{"compound": "Lu2BrClI4", "space_group": "Pm, monoclinic", "method": "r2SCAN+rVV10", "remark": "doubtful: it includes the strain energy of another functional's geometry", "E_mix (ref. LuBrI2 and LuClI2, both P21/m) [meV per atom]": 3.668}